{"formula": "NH2/NH-terminated amorphous Si3N4 (4.3 NH2/nm², 4.3 NH/nm²)", "case": "reaction Ru(tmm)(CO)3 → RuC7H6O3(NH2)* (in which the surface's Si-N bond parts, with what it took from the surface in brackets; Ru(tmm)(CO)3 = tricarbonyl(trimethylenemethane)ruthenium), 1.16 nm² cell", "xc": "r2SCAN+rVV10", "remark": "its edge-sharing tetrahedra may be unusually reactive; one patch of a glass that a learned potential made; the slab has a lower form", "length of the new O-Si bond in the product [Å]": 1.68, "length of the new C-N bond in the product [Å]": 1.32}